Simulation summary

According to DD-r2SCAN + one-dimensional multiphonon theory with HSE06 coupling, Au on Si's site in 3C-SiC (F-43m) (net spin 2 μB at charge +1 and 3 μB at charge 0) (remark: from an extrapolated curve; such values missed their lab check badly, and real capture can be far faster) has a direct multiphonon hole capture cross-section at 300 K, charge state 0 of 1.2e-16 cm². At the r2SCAN + one-dimensional multiphonon theory with HSE06 coupling level, a pair made of an oxygen-site vacancy and an oxygen-site vacancy in m-hafnium dioxide (first O site 4-coordinate by Hf, mean 2.20 Å, second O site 4-coordinate by Hf, mean 2.20 Å, spin-only moments 0 μB (charge -2) and 1 μB (charge -3)) (remark: the spin is unsure; one charge would lose its carrier to a band; such values missed their lab check badly, and real capture can be far faster) shows a σ_n (direct multiphonon, 300 K, q = -2) of 3.9e-22 cm².